LDA predicts that Cs4NiO4 in C2/m has a magnetization M of 0.22 μ_B/atom. r2SCAN predicts that Pd3Ni(0001) in No. 194 (film thickness 4.4 Å) has a magnetization M of 0.54 μ_B/atom.